First-principles data

R-3m RbLaO2(0001) on P-3m1 MgBr2(0001) / r²SCAN+rVV10 with HSE06 band edges / band offset VBM(film) − VBM(substrate): 4.97 eV / band offset CBM(film) − CBM(substrate): 4.26 eV
P21/m ZrSe3(001) on I-42d CuGaS2(110) / r²SCAN+rVV10 with HSE06 band edges / band offset VBM(film) − VBM(substrate): 0.0511 eV / band offset CBM(film) − CBM(substrate): -1.19 eV
Rh(111) on ThO2(110) (fluorite structure) / r²SCAN+rVV10 / equilibrium interface separation deq: 2.39 Å
Fm-3m Pt(110) on P6/mmm YSi2(11-20) / r²SCAN+rVV10 / work of separation: 4.38 J/m2 / minimum distance across the interface d_min: 2.28 Å / CPD: 1.63 eV
amorphous SiO2/HfO2 with a dipole layer of Ge oxide / DFT-r2SCAN (remark: a learned potential made the glass) / threshold voltage shift: 0.011 V / increase in stack thickness: 2.73 Å / energy difference ΔE per cation relative to the parent oxide crystal: 0.409 eV
AlGaAs (Al fraction 0.125)/InAlP (In fraction 0.3125) heterojunction on GaAs(001) / HSE06 with spin–orbit coupling / band offset CBM(second layer) − CBM(first layer): -0.0789 eV / band offset VBM(first layer) − VBM(second layer): 0.726 eV / computed Eg(first layer): 1.44 eV / computed Eg(second layer): 2.09 eV
YPtSb(110) (F-43m) covered by VRh3(110) (Pm-3m) / r²SCAN+rVV10 / minimum distance across the interface d_min: 2.59 Å / interfacial dipole shift: 0.605 eV
MoS2(0001) (R3m) covered by ScAs(100) (Fm-3m) / r²SCAN+rVV10 / minimum distance across the interface d_min: 3.20 Å / interfacial dipole shift: -0.286 eV